Computed values

* Mg4PdSn (space group C2/c): r²SCAN Pd-4d N(EF) per eV per Pd atom 0.093, Sn-5s N(EF) per eV per Sn atom 0.043, Sn-5p N(EF) per eV per Sn atom 0.48
* AtI (space group Cmcm): r2SCAN+rVV10 number of 6p electrons per astatine atom in filled states 4.9, DOS-weighted average of E − E_VBM over occupied At 6p states -1.75 eV, number of 5p electrons per iodine atom in filled states 5.1, DOS-weighted average of E − E_VBM over occupied I 5p states -2.24 eV
* MnK2Sb2Se6 (space group C2/m): r2SCAN+rVV10 Mn-projected spin moment magnitude from a calculation with spin-orbit coupling 3.80 μB, net spin moment with SOC 3.61 μB per formula unit
* GaZnMo4C2 (space group P-6m2): r²SCAN ε2 at 3 eV excluding the intraband (Drude) term 18, ε2 at 5 eV excluding the intraband (Drude) term 7.7